Calculated properties

Q: What does HSE06, intrinsic part, bands filled at 300 K give for Cu2HPd2 [P4/mmm, no. 123]?
A: The σSH (HSE06) is 129 ħ/e S/cm and the σSH (HSE06, spin ∥ spin current) is 2 ħ/e S/cm.

Task: estimate the HSE06, intrinsic part, bands filled at 300 K result for H2HgPd2 [I4/mmm, no. 139].
Answer: σSH (HSE06) 269 ħ/e S/cm and σSH (HSE06, spin ∥ spin current) 104 ħ/e S/cm

Task: estimate the HSE06, intrinsic part, bands filled at 300 K result for θ-NTa.
Answer: σSH (HSE06) -160 ħ/e S/cm and σSH (HSE06, spin ∥ spin current) 252 ħ/e S/cm

Q: What does HSE06, intrinsic part, bands filled at 300 K give for Au4Si [I-42m, no. 121]?
A: The σSH (HSE06) is 171 ħ/e S/cm and the σSH (HSE06, spin ∥ spin current) is 41 ħ/e S/cm.

Task: estimate the HSE06, intrinsic part, bands filled at 300 K result for Ag2BaBi2 [P4/nmm, no. 129].
Answer: σSH (HSE06) 453 ħ/e S/cm and σSH (HSE06, spin ∥ spin current) 56 ħ/e S/cm

Task: estimate the HSE06, intrinsic part, bands filled at 300 K result for AuSnSb [P63/mmc].
Answer: σSH (HSE06) 206 ħ/e S/cm and σSH (HSE06, spin ∥ spin current) 107 ħ/e S/cm

Q: What does HSE06, intrinsic part, bands filled at 300 K give for AsMgTl [R-3m, no. 166]?
A: The σSH (HSE06) is 11 ħ/e S/cm and the σSH (HSE06, spin ∥ spin current) is 4 ħ/e S/cm.

Q: What does HSE06, intrinsic part, bands filled at 300 K give for AsBaIr [P2_13, no. 198]?
A: The σSH (HSE06) is 203 ħ/e S/cm and the σSH (HSE06, spin ∥ spin current) is 9 ħ/e S/cm.